With DFT-PBEsol, we obtain for CaGa2TiO6 in R3 a GH of 65.74 GPa, a Young's modulus E in the Hill approximation of 175.2 GPa, an elastic stiffness c11 of 305.5 GPa, an elastic stiffness c12 of 165.9 GPa and an elastic stiffness c13 of 100.4 GPa.
With DFT (LDA), we obtain for ordered Mg0.25Zn0.75O in R-3m (under 4 GPa) a volume per atom of 9.1 A^3/atom.
Calculations on In2AgZn in P4mm with DFT-PBEsol yield a ρλ figure of merit for c-axis transport of 10.56 10⁻¹⁶ Ω m².
Calculations on SrCu2GaSn in Imm2 with DFT (r2SCAN) yield a B0 of 68 GPa.
Calculations on YZrF6 in Fm-3m with DFT-PBEsol yield a theoretical Eg of 0.00 eV.
Calculations on Pb2GeS2Se in I4/mmm with DFT (r2SCAN) yield a volume per atom of 25.2 A^3/atom.
Calculations on 2H-tantalum disulfide (under uniaxial strain of +1.5% in the [1-100] direction) with rev-vdW-DF2 yield a minimum optical phonon frequency ω_min at the Γ point (imaginary modes negative) of 25.74 1/cm.
Calculations on Ta6Cd3Ag in Amm2 with hybrid DFT (HSE06) yield a near-Fermi-level density of states (DOS, window half-width ≈ 0.4 eV) of 0.395 states/eV per atom.
Calculations on Zr3S2Se2Te2 in P3m1 with r2SCAN+rVV10 yield a minimum optical phonon frequency ω_min at the Γ point (imaginary modes negative) of 19.19 1/cm.
Calculations on BaRuIn3 in Pm-3m with DFT (r2SCAN) yield a formation enthalpy of -0.39 eV per atom.
With CAM-B3LYP, we obtain for BeAg2TiSe4 in I-4 a theoretical Eg of 4.76 eV.
With DFT-PBEsol, we obtain for Ta5Ru in P4/mmm an electrical resistivity at 300 K of 12.7 micro-ohm cm.
Calculations on PdAuSn4 in P4/mmm with r2SCAN+SOC yield a near-Fermi-level density of states (DOS, window half-width ≈ 0.2 eV) of 0.407 states/eV per atom.
Calculations on ordered AgAlSe1.5Te0.5 in C2 (-3% biaxial strain parallel to (001)) with DFT (r2SCAN) (remark: without LO-TO splitting) yield a highest optical phonon frequency at Γ of 368 1/cm.
Calculations on ordered BaSi0.5Ge0.5O3 in P21 with hybrid DFT (HSE06) yield a theoretical Eg of 5.78 eV.
Calculations on SrTi2N3 in Immm with MACE-MPA-0 (machine-learned potential) (remark: without LO-TO splitting) yield a highest optical phonon frequency at Γ of 521 1/cm.